Simulation summary

At the r2SCAN+rVV10 level, SrBiS2F (P4/nmm) shows a density of 5.58 g/cm³, an energy above competing phases of -6 meV/atom and a cohesive energy of 4.33 eV/atom.

At the PBE level, SrPt$_{2}$Si$_{2}$ (P4/nmm, no. 129) shows a density of 9.51 g/cm³, a cohesive energy of 5.27 eV/atom and a states at Fermi level of 0.44 per eV per atom.

At the HSE06 level, alpha-Mg$_{3}$Sb$_{2}$ shows a theoretical least direct gap of 1.82 eV.

At the HSE06 level, WTeSe (R3m) shows a theoretical least direct gap of 1.82 eV.

At the r2SCAN level, marcasite-type CuSe$_{2}$ shows a density of 6.27 g/cm³, an energy above competing phases of -7 meV/atom, a cohesive energy of 3.12 eV/atom and a states at Fermi level of 0.47 per eV per atom.

According to HSE06, RbVBr$_{3}$ (P6$_{3}$/mmc, no. 194) has a theoretical least direct gap of 4.11 eV.

According to r2SCAN+rVV10, CuCr$_{2}$Te$_{3}$Br (Ima2, no. 46) has a density of 6.06 g/cm³, a cohesive energy of 3.41 eV/atom and a states at Fermi level of 0.036 per eV per atom.

At the r2SCAN level, CrHfN (P4/nmm, no. 129) (no spin) shows a bulk modulus of 264 GPa.

According to r2SCAN, Y$_{2}$HgTe$_{4}$ (Pm, no. 6) has a net moment of 0.0 μB/atom.

According to r2SCAN+U, CdMn$_{2}$O$_{3}$ (Cmc2$_{1}$, no. 36) has a net moment of 0.0 μB/atom.

According to r2SCAN+rVV10, RbNi$_{3}$O$_{4}$ (P4/mmm, no. 123) has an energy of formation of -1.1 eV/atom.

According to PBE, TmPtSi (Pnma, no. 62) (remark: 4f moments left out) has a net moment of 0.0 μB/atom.

At the r2SCAN level, NaTiF$_{5}$ (I2$_{1}$2$_{1}$2$_{1}$, no. 24) shows an energy of formation of -3.5 eV/atom.

At the r2SCAN level, LaZnSn (P-6m2) shows an energy of formation of -0.7 eV/atom.

At the HSE06 level, BPO4 (Cc) shows an energy of formation of -2.4 eV/atom.

At the r2SCAN level, Ni$_{5}$ZnP (P4/mmm, no. 123) shows an energy of formation of -0.3 eV/atom.